According to detailed balance with unit sticking on rev-vdW-DF2, CH4 adsorbed on Ir(211) (remark: this method missed its lab check on binding energies) has a log10 of the thermal desorption rate constant k$_{des}$ in s⁻¹ at 200 °C of 11.6, a log10 of the thermal desorption rate constant k$_{des}$ in s⁻¹ at 300 °C of 11.9 and a log10 of the thermal desorption rate constant k$_{des}$ in s⁻¹ at 400 °C of 12.0.